DFT results

crystal  space group  system  functional  remark  result
Cu2HfIn  Fm-3m, no. 225  J ∥ [1-10] on (110), single crystal, Fuchs-Sondheimer-type diffuse surfaces with p = 0  r2SCAN + a Boltzmann size-effect model  not checked against measurements; its bulk resistivity comes from a calculation that missed its lab check  resistivity of a 5 nm wide square wire at 295 K 40.5 uOhm cm; resistivity of a 10 nm wide square wire at 295 K 25.9 uOhm cm; resistivity of a 20 nm wide square wire at 295 K 18.8 uOhm cm
reaction Ru(EtCp)2* → Ru(cyclo[C(CHCH3)CHCHCHCH])(EtCp)* + H* on Ru/Si-terminated CsCl-type RuSi(110)  -  -  rev-vdW-DF2  this method missed its lab check  activation energy from the adsorbed reactant 0.84 eV; TS energy vs. gas-phase reactant -0.07 eV
interstitial O at the asymmetric 52.2° grain boundary (3 -4 0)/(2 -11 10) (Σ75) in CsCl-type NiAl  -  site ranked 3 of 141 from the most stable by a learned potential, 0.81 solute atoms per nm²  RPBE  not checked against measurements; may depend on the cell's size  segregation energy relative to the most stable site in bulk NiAl (negative if bound) -1.71 eV
hexagonal La2O3  P-3m1, no. 164  vacancy–Ge complex (VLa–GeLa), charge-state-specific ground-state geometry  DD-r2SCAN  not checked against measurements  lowest principal value of the force dipole tensor at defect charge q = -2, Fermi level at the top of the valence band (positive when it dilates the crystal) -9.0 eV; intermediate principal double-force moment of the defect (elastic dipole, positive = expansive), charge -2, Fermi level at the top of the valence band -4.4 eV; largest principal elastic dipole component, q = -2, Fermi level referenced to and set at the VBM (positive sign for lattice dilation) 2.2 eV
Ar + La system (two neutral atoms in free space)  -  different orbitals for different spins, lowest state found  scalar-relativistic LDA  unlike r2SCAN's  difference between the numbers of majority- and minority-spin electrons at 0.3 Å 3; difference between the numbers of majority- and minority-spin electrons at 0.35 Å 3; difference between the numbers of majority- and minority-spin electrons at 1.2 Å 3; difference between the numbers of majority- and minority-spin electrons at 3 Å 1; difference between the numbers of majority- and minority-spin electrons at 3.25 Å 1; difference between the numbers of majority- and minority-spin electrons at 3.5 Å 1
H at the Σ13 (510)[001] STGB in fcc Cu  -  Γ = 1/0.98 atoms/nm²  r2SCAN  only its sign was checked against measurements  Rice-Wang change in work of separation per solute atom, solute left in its as-cleaved position (negative if embrittling) -0.38 eV; W_sep(segregated) − W_sep(clean), as-cleaved solute position -0.06 J m-2
cleavage of hydrogen from surface-bound CH3C(CH3)NCCH2, with CH3C(CH2)NCCH2 and H both staying adsorbed, on NiSi2(111) terminated by silicon  -  -  optB88-vdW//rev-vdW-DF2  not checked against measurements  energy of reaction with all species adsorbed separately 0.03 eV
polar orthorhombic (Pca21) ZrO2 with V on 12.5% of the cation sites and N on 6.25% of the anion sites  -  cell and ions relaxed to zero stress, single Zr28V4O60N4 SQS cell  r2SCAN  not checked against measurements; the polar phase is strongly distorted; a more distorted form of the stress-free polar phase is lower  B_H 177 GPa; Hill shear modulus, G_H 74 GPa
Si40C44H60 model of a-SiC:H at 42 at% H  -  one NH3 molecule, at one cell's bottleneck, in a ring of 9 Si and 9 C atoms, centred 1.17 Å from the nearest atom of the undisturbed glass, closest contact H to H 1.51 Å, at the transition state  r2SCAN+rVV10  the glass is a bond-switching model; a lower path may be missing  rigid-host harmonic ω_max of the guest 3580 cm⁻¹; 2nd highest harmonic frequency from the guest-only partial Hessian 3550 cm⁻¹; 3rd largest harmonic wavenumber of the guest species with the host immobilized 3450 cm⁻¹; 4th highest harmonic frequency of the guest (host atoms fixed) 1620 cm⁻¹; 5th highest harmonic frequency of the guest (host atoms fixed) 1600 cm⁻¹; 6th highest harmonic frequency of the guest (host atoms fixed) 1160 cm⁻¹
overlayer of Cl atoms on the mixed Ni/Si termination of NiSi(010) (axes chosen so that b < a < c)  -  lateral cell area: 1.16 nm²  r2SCAN+rVV10//rev-vdW-DF2  not checked against measurements  adlayer formation energy per adsorbate at 0.9/nm², with gas-phase Cl2 as the reference state -2.46 eV; adlayer formation energy per adsorbate at 3.5/nm², with gas-phase Cl2 as the reference state -2.46 eV; adlayer formation energy per adsorbate at 5.2/nm², with gas-phase Cl2 as the reference state -2.41 eV; adlayer formation energy per adsorbate at 6.9/nm², with gas-phase Cl2 as the reference state -2.25 eV; adlayer formation energy per adsorbate at 8.7/nm², with gas-phase Cl2 as the reference state -2.10 eV; adlayer formation energy per adsorbate at 10.4/nm², with gas-phase Cl2 as the reference state -1.90 eV
polar orthorhombic (Pca21) ZrO2 with Mo on 6.25% of the cation sites and compensating vacancies on 3.12% of the cation sites  -  stress-free, one quasi-random Zr29Mo2O64 cell, uniform polarization reversal through the tetragonal structure  r2SCAN+rVV10  not checked against measurements  ferroelectric switching energy barrier 32.9 meV per formula unit; relative energy of the reversed state (initial state = 0, dopants not redistributed) 5.4 meV per formula unit; ferroelectric polarization P_s along c, half of the total reversal 2P_s 52.7 μC cm⁻²
OH-terminated amorphous SiO2 (4.1 OH nm⁻²)  -  inhibitor layer of butyl(dimethylamino)dimethylsilane (bound by SiMe2(nBu)(NMe2) + H* → SiC6H15* + C2H7N), slab cell with a surface area of 1.45 nm²  HSE06-D3(BJ)//r2SCAN+rVV10  r2SCAN+rVV10 missed its lab check on layers' densities and losses; one patch of a glass that a learned potential made; the slab has a lower form  saturation uptake per unit area, until sites run out or further molecules gain over 0.6 eV less than the first 2.1 molecules per nm²
polar orthorhombic (Pca21) HfO2 with Si on 6.25% of the cation sites  -  (111) film at +1% biaxial strain, one quasi-random Hf30Si2O64 cell, single domain, axis 1 the long one and 3 along the polarization as counted from fluorite  PBEsol  not checked against measurements  elastic stiffness coefficient c11 (Voigt notation) 246 GPa; elastic stiffness coefficient c22 (Voigt notation) 355 GPa; elastic stiffness coefficient c33 (Voigt notation) 355 GPa; elastic stiffness coefficient c23 (Voigt notation) 122 GPa; elastic stiffness coefficient c13 (Voigt notation) 60 GPa; elastic stiffness coefficient c12 (Voigt notation) 99 GPa
one Na atom on suspended single-layer 1H-MoS2 with a vacancy cluster of one Mo plus its six nearest-neighbour S atoms  -  -  r2SCAN+rVV10  not checked against measurements; the empty opening is metastable; leaving the opening costs more  out-of-plane migration barrier through the layer from the landing site 0.51 eV
SiC  P63mc, no. 186  interstitial Na at the quadruple Shockley stacking fault (4,4) on (0001), 4H, Zhdanov sequence towards the Si face, q = +1  PBEsol on rescaled r2SCAN geometries (VASP)  not checked against measurements; uncertain by about 0.01 eV from the potential step across the fault  ΔE_seg (most stable site in or adjacent to the polar fault vs. the side where the guest is lower in energy, < 0 if bound) 0.125 eV
wurtzite GaN  -  Li substituting for Ga (LiGa), charge 0, Cs but nearly C3v symmetry, local vibrational mode: the highest of 5, mainly a stretch of N-Li, in a phonon gap  PBEsol at r2SCAN's lattice  its lab check passed, but had no case like this  harmonic vibrational wavenumber 461 cm⁻¹
In-Ga-Zn oxide (amorphous, 3:1:1 metal atomic ratio)  -  O atom (bonded to 2 In and 1 Ga at 1.86 to 2.08 Å), quenched structure 1, no defects  r2SCAN with semicore states  such values missed their lab check; a learned potential made the glass  ¹⁷O QCC (C_Q) 5.41 MHz
encounter complex in the gas-phase addition reaction of WO2Cl2 with N2H4 yielding WO(NH2NH)(OH)Cl2  -  2S+1 = 1  PBE0-D3(BJ)//ωB97X-D3(BJ)  not checked against measurements  enthalpy relative to the separated reactants at 298 K -97.5 kJ/mol
beta-Ga2O3  -  N substituting for O (NO), charge +2, spin 1/2, on the O site with 3 Ga at a mean 1.91 Å, about C1 symmetry, nucleus: O with 3 Ga at 1.83 to 1.95 Å, 2.65 Å from the atom with the most spin  r2SCAN on HSE06 geometries  -  ¹⁷O NQCC 4.88 MHz; Voronoi atomic spin population ρ 0.024 electrons
He + Fe system (two neutral atoms in free space)  -  different orbitals for different spins, lowest state found  scalar-relativistic r2SCAN  -  difference between the numbers of majority- and minority-spin electrons at 2.6 Å 4; difference between the numbers of majority- and minority-spin electrons at 2.8 Å 4; difference between the numbers of majority- and minority-spin electrons at 3 Å 4
the aqueous cleavage of the Si-O bond of Si(OH)F2-OSiH3 (a cluster model of SiO2) by NH2OH (by its O)  -  3 further explicit waters, etchant at 1 mol/L, associative path  DLPNO-CCSD(T)/CBS//B3LYP-D4 plus ωB97M-V/SMD solvation  this method missed its lab check  Gibbs energy ΔG at 25 °C of the third intermediate (an adduct) referenced to infinitely separated reactants 60.1 kJ/mol; TS4 Gibbs energy ΔG referenced to the separate reactants at 25 °C (Si–O bond rupture) 58.6 kJ/mol; relative Gibbs energy of the post-reaction complex (25 °C, separated reactants as zero) 15.0 kJ/mol
abstraction RhCl(PF3)2(g) + H(g) → Rh(PF3)2(g) + HCl(g)  -  -  PW6B95-D3(BJ)//ωB97X-D3(BJ)  the same calculation in ωB97M-V missed its lab check on transition metals' reaction enthalpies  ΔH_rxn at 298 K -78.1 kJ/mol
gas-phase H2 activation by IrCl(CO)3 through oxidative addition to yield IrH2Cl(CO)3  -  -  transition-state theory with Eckart tunneling on ωB97M-V//ωB97X-D3(BJ)  this method missed its lab check on rates; may be far slower at low pressure  high-pressure-limit log₁₀(reaction efficiency per collision) at 100 °C -9.6; high-pressure-limit log₁₀(reaction efficiency per collision) at 200 °C -8.2; high-pressure-limit log₁₀(reaction efficiency per collision) at 300 °C -7.4; high-pressure-limit log₁₀(reaction efficiency per collision) at 400 °C -6.7
H_i defect in amorphous Ga-Zn oxide, cation ratio Ga:Zn = 1:1  -  charge state q = -1, hydroxyl with r(O–Ga) = 1.86 Å, r(O–Zn) = 2.16, 2.20 Å and r(H···O) = 1.48 Å to the next O  r2SCAN  a learned potential made the glass; this method's wavenumbers just missed their lab check  ω(O-H), harmonic stretch 2208 cm⁻¹; O–H distance 1.046 Å; net charge on H by Bader partitioning 0.63 e